DFT results

rev-vdW-DF2 run on TlSeS (P21/c), at 1.5 GPa finished: directionally averaged hole effective mass (harmonic mean) = 0.624 m0
mTASK run on TeSe3O (P1) finished: directionally averaged hole effective mass (harmonic mean) = 0.826 m0
DFT (PBEsol) run on MgNbFeAl (F4̄3m, cubic), cell parameters taken from MgNbRuAl (remark: doubtful) finished: directionally averaged hole effective mass (harmonic mean) = 0.943 m0
DFT (LDA) run on Cs₂PbHgCl₆ (Fm3̄m, cubic) finished: directionally averaged hole effective mass (harmonic mean) = 0.477 m0